Calculations on Mn_{Cu} in CuIn3As2Te2 in No. 115 (1 in 4) with PBEsol (remark: doubtful) yield a substitutional energy of 0.59 eV.

With r2SCAN, we obtain for Si substituting for Sb in Ca3InNSb2 in Immm (1 in 10) a substitutional energy of 2.14 eV.